low-cristobalite SiO₂(101) (single-silanol coverage: 4.9 nm⁻²), band of the O-H stretch of weakly hydrogen-bonded OH bonded to Hf and Si (one mode per cell) at the reacting site after the step O-HfCl3* + N2H4 → O-HfCl2(NHNH2)* + HCl (earlier: HfCl4 binds at O-H and loses Cl as HCl), cell area 1.6 nm² / r2SCAN+rVV10 (remark: the product may have lower forms) / average length of the stretching bonds: 0.973 Å / interatomic force constant along the bond axis, from the Cartesian Hessian: 44.8 eV/Å² / H···O hydrogen-bond length: 2.42 Å
Si(110) slab with H atoms on the remaining surface sites, band of the Ge-Si stretch of SiH2 bonded to Cl and Ge (mixed with the motion of the slab's own bonds; one mode per cell) at the reacting site before the step SiH2Cl* → SiH* + HCl(g) (at two bonded surface atoms (Ge-SiH2Cl and Ge-H)), cell area 1.3 nm² / PBEsol / average length of the stretching bonds: 2.390 Å
β-Si₃N₄(0001) covered with NH₂ (6.0 nm⁻²) and NH (6.0 nm⁻²), band of the N-H stretch of hydrogen-bonded NH2 bonded to Hf and Si (one mode per cell) at the reacting site after the step N-HfCl3* + NH3 → N-HfCl2(NH2)* + HCl (earlier: HfCl4 binds at N-H and loses Cl as HCl), cell area 1.5 nm² / r2SCAN+rVV10 (remark: the product may have lower forms) / average length of the stretching bonds: 1.034 Å / interatomic force constant along the bond axis, from the Cartesian Hessian: 33.2 eV/Å² / H···N hydrogen-bond length: 2.00 Å